{"formula": "substrate-free ZrO₂ film 6 cation layers thick, cut parallel to the (001) plane of the tetragonal P42/nmc crystal", "case": "indices based on a 3.6 × 3.6 × 5.2 Å unit cell, 1×2 in-plane supercell, no adsorbates", "xc": "HSE06 on r²SCAN+rVV10 geometries", "remark": "not checked against measurements", "E_surf (mean of both faces) [J/m^2]": 1.27, "energy with respect to the bulk monoclinic (P21/c) phase [meV per cation]": 437.5, "energy of the uncleaved crystal above the bulk monoclinic phase (space group P21/c) [meV per cation]": 95.3, "unsigned vacuum potential jump ΔV_vac between opposite faces [eV]": 0.00}
{"formula": "substrate-free cubic CeO₂ film (Fm-3m fluorite phase, (110) orientation, 7 cation layers)", "case": "without adsorbed species", "xc": "PBEsol on r²SCAN+rVV10 geometries", "remark": "not checked against measurements", "E_surf (mean of both faces) [J/m^2]": 1.16, "energy relative to the bulk cubic (fluorite, Fm-3m) phase [meV per cation]": 430.6, "unsigned vacuum potential jump ΔV_vac between opposite faces [eV]": 0.00}